At the RPBE-D3//r2SCAN+rVV10 level, PhSH adsorbed on amorphous SiO2 with 4.1 F per nm² (0.69 intact molecules per nm²) (remark: not checked against measurements; one small patch, and a learned potential made the glass; the surface is metastable, as it has a lower form) shows an adsorption energy, negative when adsorption is favourable of -0.62 eV.